Simulation summary

monoclinic Fe3O4 (P2/m) was studied in r2SCAN+U, where its net magnetization equals 0.00 μ_B/atom. As measured, Fe3O4 (Fd-3m) has a saturation moment per atom of 0.586 μB (approximate). Within r2SCAN, monoclinic Pd2HfO5 (P2/m) is found to have a mean atomic volume of 11.8 A^3/atom. Within r2SCAN, zinc-blende GeSi (F-43m) is found to have a net magnetization of 0.00 μ_B/atom. Within HSE06 with spin-orbit coupling, rhombohedral Sr12Pb4Po3Te13 (R3m) is found to have a minimum direct gap minus fundamental gap from HSE06 with spin-orbit coupling of 0.04 eV and a decrease in the HSE06 bandgap on including SOC of 1.28 eV.